Computed values

An O atom (neighbours Ga at 1.93 Å (which has 5 O), Ga at 2.09 Å (5 O), In at 2.14 Å (5 O); H at 1.77 Å; 1.78 Å from the defect) at an O vacancy holding one H (charge 0; as H on metal; the missing O was bonded to 1 In, 1 Ga and 1 Zn; nearest metals Ga at 1.6 Å, In at 1.8 Å, Ga at 2.6 Å, Ga at 3.5 Å and Ga at 3.6 Å) in amorphous-phase InGaZnO$_4$ was studied in r2SCAN (remark: not checked against measurements; a learned potential made the glass; the structure isn't a minimum in HSE06; this form is never the stable one in HSE06), where its ¹⁷O isotropic hyperfine coupling constant equals -35.9 MHz, its ¹⁷O HFC tensor principal value of least magnitude equals -24.7 MHz, its intermediate-magnitude principal component of the oxygen-17 hyperfine interaction equals -24.9 MHz and its principal ¹⁷O hyperfine coupling constant of largest magnitude equals -58.1 MHz.